First-principles data

r²SCAN+rVV10 predicts that the reaction GeH2(g) + Cl* → GeH2Cl* (insertion in a surface bond) at a surface Si atom on (2×1) phase of Cl-covered Si(001) (2.36 nm² cell) (remark: not checked against measurements) has an adsorption energy before reaction (negative if bound) of -0.47 eV and a reaction energy (from the separated reactants to the product) of -1.88 eV.
r²SCAN+rVV10 predicts that the reaction O-H* + MoO2Cl2 → O-MoO2Cl* + HCl (first ligand exchange) on Si0.5Ge0.5(100), with OH on each dimer's Si and H on its Ge, on alternate sides of the row (1.22 nm² cell) (remark: not checked against measurements; one random arrangement of the alloy) has an adsorption energy before reaction (negative if bound) of -0.89 eV, a reaction energy (from the separated reactants to the separated products) of -0.46 eV, a reaction energy (from the separated reactants to the adsorbed products, before desorption) of -0.87 eV and a desorption energy of the gaseous product of 0.41 eV.
HSE06-D3(BJ)//r²SCAN+rVV10 with a ωB97M-V cluster correction predicts that the etch step (*O)3Si(CH3) + H2O(g) → (*O)2Si(CH3)(OH) + *OH (H2O breaking the Si-O back bond) on a-SiO2 (4.1 Si-CH3/nm²) (at the Si that starts bonded to O at 1.61, O at 1.64, O at 1.66 and C at 1.84 Å, whose 1.66 Å bond breaks, 1.45 nm² cell) (remark: not checked against measurements; one patch of a glass that a learned potential made; one site of one small amorphous model) has an adsorption energy before reaction (negative if bound) of -0.39 eV.
r²SCAN+rVV10 predicts that the reaction SiH3(g) + H* → SiH4(g) (abstraction by a radical) at a surface Si atom on H-covered 4H-SiC(0001) (0.98 nm² cell) (remark: not checked against measurements) has an adsorption energy before reaction (negative if bound) of -0.14 eV, a reaction energy (from the separated reactants to the separated products) of -0.08 eV, a reaction energy (from the separated reactants to the adsorbed products, before desorption) of -0.19 eV and a desorption energy of the gaseous product of 0.11 eV.